compound & symmetry & case & method & remark & result \\
\hline
Tl2Fe3S4 & Ibam & - & DFT (LDA) & - & average DOS within approximately ±0.4 eV of the Fermi level 0.724 states/eV per atom \\
Cu$_2$NiO$_3$ & Pmmn & - & DFT (PBEsol) & not the ground state & average DOS within approximately ±0.4 eV of the Fermi level 0.484 states/eV per atom; spin polarization near E$_F$ 1.76 %; maximum atom-resolved spin moment 1.378 Bohr magnetons \\
RbAmCO$_5$ & P6$_3$/mmc & - & hybrid DFT (HSE06) & doubtful & average DOS within approximately ±0.4 eV of the Fermi level 0.000 states/eV per atom \\
Ta3Si2 & P4/mbm & neutral O interstitial, 30-atom cell & DFT (r2SCAN) & - & average DOS within approximately ±0.4 eV of the Fermi level 0.483 states/eV per atom \\
La$_5$Ge$_2$Sb & Fmmm & Ge$_\text{i}^{×}$ center, 32 atoms/cell & DFT (r2SCAN) & - & average DOS within approximately ±0.4 eV of the Fermi level 0.901 states/eV per atom \\
Pd$_3$Ag$_2$Al & C2/m & - & DFT (LDA) & - & average DOS within approximately ±0.4 eV of the Fermi level 0.267 states/eV per atom \\
tantalum diboride (TaB$_2$) & P$\bar{3}$m1 & Rh$_\text{Ta}$ center, 1/18 substitution & r2SCAN+SOC & - & average DOS within approximately ±0.4 eV of the Fermi level 0.259 states/eV per atom \\
YZnIn$_6$ & P4/mmm & Al$_\text{In}$ center (site 1 of 2), 1/24 substitution & OFR2 & - & average DOS within approximately ±0.4 eV of the Fermi level 0.488 states/eV per atom \\
Fr$_2$VBr$_6$ & Fm$\bar{3}$m & - & DFT (r2SCAN) & doubtful: the run may have ended in a false, metastable or unconverged electronic or spin state & average DOS within approximately ±0.4 eV of the Fermi level 0.467 states/eV per atom; spin polarization near E$_F$ 98.22 % \\
MnPd$_3$ & P6$_3$/mmc & Pd$_\text{Mn}^{×}$ center, 24 atoms/cell & DFT (r2SCAN) & - & average DOS within approximately ±0.4 eV of the Fermi level 0.815 states/eV per atom; spin polarization near E$_F$ -23.81 %; net spin magnetization integrated over the cell 26.4 Bohr magnetons; maximum atom-resolved spin moment 4.305 Bohr magnetons \\
D019 MoCo3 & P63/mmc & W substituting for Mo, 1 in 6 & HISS & - & average DOS within approximately ±0.4 eV of the Fermi level 0.400 states/eV per atom; spin polarization near E$_F$ 13.40 %; net spin magnetization integrated over the cell 35.41 Bohr magnetons; maximum atom-resolved spin moment 1.996 Bohr magnetons \\
Pt2PdZn4 & I4/mmm & neutral Zn-on-Pt antisite, 28-atom cell & OFR2 & - & average DOS within approximately ±0.4 eV of the Fermi level 0.293 states/eV per atom \\
Sr2Ag5Zn5 & Pmmm & Zr substituting for Sr (next to 10 Ag and 8 Zn), 1 in 4 & N12 & - & average DOS within approximately ±0.4 eV of the Fermi level 0.489 states/eV per atom \\
Y3SeS2 & P-3m1 & neutral Y vacancy (next to 6 S), 24-atom cell & DFT (r2SCAN) & - & average DOS within approximately ±0.4 eV of the Fermi level 0.399 states/eV per atom \\
Al$_4$Zr$_2$C$_5$ & C2/m & In$_\text{Al}$ center (site 1 of 2), 1/12 substitution & SG4 & - & average DOS within approximately ±0.4 eV of the Fermi level 0.171 states/eV per atom \\
ordered Ge$_{0.5}$Si$_{5.5}$C & Cm & B$_\text{C}$ center (site 1 of 2), 1/6 substitution & HISS & - & average DOS within approximately ±0.4 eV of the Fermi level 0.068 states/eV per atom \\
Ba$_3$Rh$_4$Sn$_4$ & I$\bar{4}$2m & - & DFT (r2SCAN) & - & average DOS within approximately ±0.4 eV of the Fermi level 0.518 states/eV per atom \\
Sc$_4$InBiO & P2$_1$/m & Sb$_\text{Sc}$ center (site 1 of 3), 1/16 substitution & hybrid DFT (HSE06) & - & average DOS within approximately ±0.4 eV of the Fermi level 0.587 states/eV per atom \\
Mo$_3$CP & Cmcm & - & HISS & - & average DOS within approximately ±0.4 eV of the Fermi level 0.477 states/eV per atom \\
L12 PtCu$_3$ & - & - & hybrid DFT (HSE06) & - & average DOS within approximately ±0.4 eV of the Fermi level 0.282 states/eV per atom \\
TiTaAlC & P$\bar{6}$m2 & Mn$_\text{Ti}$ center, 1/8 substitution & hybrid DFT (HSE06) & - & average DOS within approximately ±0.4 eV of the Fermi level 0.247 states/eV per atom; spin polarization near E$_F$ 4.57 %; net spin magnetization integrated over the cell 3.537 Bohr magnetons; maximum atom-resolved spin moment 3.751 Bohr magnetons \\
ordered SrAu$_2$In$_{0.5}$Ga$_{1.5}$ & P$\bar{4}$m2 & - & r2SCAN+SOC & - & average DOS within approximately ±0.4 eV of the Fermi level 0.416 states/eV per atom \\
Ni$_2$AgCuIn$_8$ & P422 & - & OFR2 & - & average DOS within approximately ±0.4 eV of the Fermi level 0.449 states/eV per atom \\
6R-tantalum diselenide & - & - & optB88-vdW & - & average DOS within approximately ±0.4 eV of the Fermi level 0.561 states/eV per atom \\